1. SnGe$_4$C (Cm), point defect In$_{\mathrm{Ge}}$ (next to 1 C), 6.25% In-doped: rev-vdW-DF2 average DOS within approximately ±0.4 eV of the Fermi level 0.159 states/eV per atom
2. (100)-oriented PdFeOTe surface (P4/nmm), film thickness 5.8 Å: LDA+SOC (remark: doubtful: it includes the strain energy of another functional's geometry) surface energy per unit area 1.0 J m⁻²
3. Nb$_4$B$_2$SnS (P$\bar{6}$m2): r2SCAN meta-GGA lattice parameter a 3.336 Å, cell length c 12.73 Å
4. (010)-oriented ScNiP surface (Pnma), film thickness 5.6 Å: PET-OMat-S (machine-learned potential) surface energy per unit area 1.8 J m⁻²
5. Rb2ReI6 (Fm-3m), (111) surface, 19.4 Å film: HSE06 hybrid DFT (remark: not the ground state) net magnetic moment μ 0.3 μ_B/atom
6. (110)-oriented ScAgZn$_2$ surface (F$\bar{4}$3m), film thickness 6.8 Å: HSE03 (remark: doubtful: it includes the strain energy of another functional's geometry) surface energy per unit area 1.1 J m⁻²
7. ordered W$_{0.5}$Mo$_{0.5}$STe (Pmm2): HSE06 hybrid DFT calculated widest band gap in the vicinity of the Fermi level 1.093 eV, calculated HOMO-LUMO energy gap ΔE$_{HL}$ 1.093 eV
8. Ag$_2$Cu$_3$ (P4/nmm), point defect Mg$_{\mathrm{Ag}}$ (13-fold site), 1-in-16 replacement: r2SCAN+rVV10 average DOS within approximately ±0.4 eV of the Fermi level 0.283 states/eV per atom
9. (10$\bar{1}$1)-oriented PtAg surface (P$\bar{3}$m1), film thickness 9.3 Å: HSE06 hybrid DFT calculated bandgap 0.0 eV
10. WPd$_2$ (Immm): HSE06 hybrid DFT (remark: doubtful: it includes the strain energy of another functional's geometry) formation enthalpy -0.1 eV atom⁻¹
11. (010)-oriented CdHgZnSe$_3$ surface (Cm), film thickness 10.5 Å: HISS calculated min. direct gap 2.184 eV
12. Y$_5$Ru$_4$Ga (P4/mmm): PET-OMAD-S (machine-learned potential) single-crystal elastic constant C44 35.06 GPa, ν (Hill average) 0.318, longitudinal sound velocity v$_l$ (polycrystalline) 4.411 km s⁻¹, transverse sound velocity v$_t$ of the polycrystalline aggregate 2.281 km s⁻¹, θ$_D$ from elastic constants 282.1 K